Simulation summary

When Cr2Ca3Si3O12 [Ia-3d] is calculated with r2SCAN+U, the E_above_hull is 0.0 meV atom⁻¹ and the mass density is 3.84 g/cm³. Experimentally, Cr2Ca3Si3O12 (Ia-3d) has a density of 3.77 g/cm³ (uvarovite).